{"compound": "orthorhombic NO20TaW5", "space_group": "#35", "method": "r²SCAN+U", "formation enthalpy [eV/atom]": -2.0}
{"compound": "cubic CsNb2O6", "space_group": "#227", "method": "DFT (r2SCAN)", "largest atomic magnetic moment [μB]": 0.18, "net magnetization [T]": 0.08, "magnitude of the spin polarization at the Fermi level [%]": 100, "energy advantage of parallel spin alignment over the best alternative arrangement [meV per magnetic atom]": 9}
{"compound": "orthorhombic AlMnSi", "space_group": "#43", "method": "HSE06 with spin-orbit coupling where it matters, at 300 K", "remark": "without spin-orbit coupling", "hole density-of-states effective mass (HSE06) [m0]": 0.88}
{"compound": "rhombohedral BSe3W", "space_group": "#160", "method": "DD-r²SCANH with spin-orbit coupling", "theoretical E_gap [eV]": 1.7}
{"compound": "HgZnSeS", "space_group": "R3m", "method": "r²SCAN's bands fitted to HSE06's (with spin-orbit coupling)", "HSE06+SOC band gap of the bands used [eV]": 1.23}
{"compound": "orthorhombic BrCs2NO3", "space_group": "#62", "system": "(110) slab", "method": "r²SCAN+rVV10", "γ_surf [J m-2]": 0.2}
{"compound": "cubic B2F8Sn", "space_group": "#225", "method": "DFT (r2SCAN)", "¹¹⁹Sn quadrupole splitting [mm/s]": 0.01}
{"compound": "CdTiN2", "space_group": "Pna21", "system": "(110) surface", "method": "DFT (r2SCAN)", "γ_surf [J m-2]": 1.5}
{"compound": "monoclinic As6Cs2Si3Sn", "space_group": "#15", "method": "DFT (r2SCAN)", "magnetic moment per atom [Bohr magnetons per atom]": 0.0}
{"compound": "ScAlCTe", "space_group": "P41", "method": "DFT (r2SCAN)", "high-frequency dielectric constant": 9.29, "lowest optical phonon frequency at Γ [cm-1]": 15, "wavenumber of the highest vibrational mode at the Brillouin zone center with TO–LO splitting [cm-1]": 784, "average polar-mode frequency ⟨ω⟩ [cm-1]": 177}
{"compound": "rhombohedral AlCr12O48Rh7", "space_group": "#146", "method": "r²SCAN+U", "magnetic moment per atom [Bohr magnetons per atom]": 0.0}
{"compound": "Pt3HfS8", "space_group": "P-3m1", "method": "r²SCAN+rVV10", "bulk modulus K [GPa]": 42}
{"compound": "K2Mg3Te4", "space_group": "C222", "method": "r²SCAN+rVV10", "lowest optical phonon frequency at Γ [cm-1]": 51, "wavenumber of the highest vibrational mode at the Brillouin zone center with TO–LO splitting [cm-1]": 325, "average polar-mode frequency ⟨ω⟩ [cm-1]": 79}
{"compound": "hexagonal GaN3Y4", "space_group": "#194", "method": "DFT (r2SCAN)", "magnetic moment per atom [Bohr magnetons per atom]": 0.0}
{"compound": "olivine Fe2GeS4", "method": "DFT (r2SCAN)", "volumetric mass density [g/cm³]": 3.96, "energy above the lowest-energy combination of other phases [meV per atom]": 42, "atomization energy per atom [eV/atom]": 4.03}
{"compound": "(NO)(B2F7)", "space_group": "P21", "system": "(101) surface", "method": "r²SCAN+rVV10", "γ_surf [J m-2]": 0.2}